Within HSE06 on r2SCAN geometries, an O atom (bonded to 3 In at 1.99 to 2.08 Å) in In-Zn-O in the amorphous phase (In:Zn at. ratio 5:1) (quenched, defect-free, sample ID 1) (remark: such values missed their lab check; a learned potential made the glass) is found to have an oxygen-17 quadrupolar coupling C_Q of 5.40 MHz. Within r2SCAN on r2SCAN+rVV10 geometries, an unsupported (001) nanosheet comprising 8 cationic layers of m-HfO2 (P21/c) (double-sided H2O adsorption, 2 per side per 26 Å² cell) (remark: not checked against measurements) is found to have an E − E_ref (ref.: bulk monoclinic P21/c with isolated H2O at 0 K) of -17.6 meV per cation. Within r2SCAN with HSE06 band edges, Bi on Si's site in β-Si3N4 in P63/m (remark: a charge may not be stable; such peaks were too low in GaN; this method missed its lab check on levels) is found to have an emission peak energy for radiative electron capture in charge state 0 of 2.93 eV. Within r2SCAN on r2SCAN+rVV10 geometries, a Cl atom (in Cl3Si; bonded to Si; one of 2 alike) of reacted SiCl4 (split into Cl3Si (on Ni and Si) and Cl (on Si)) on clean (010)-oriented NiSi surface (Pnma convention, b shorter than a and c) (adsorbate coverage of 0.89 per nm²) (remark: the thin slab distorts; the surface is metastable, as it has a lower form; other products may be lower) is found to have a Bader charge on Cl in the ground state of -0.73 e, a Bader charge on core-ionised Cl, counting the hole's positive charge of -0.04 e, a number of electrons gained by the adsorbate on core-hole formation from Bader analysis, which overestimates the charge transfer of 0.57 and a range of initial-state Cl 2p3/2 core-level shifts among like atoms (max − min) of 0.09 eV.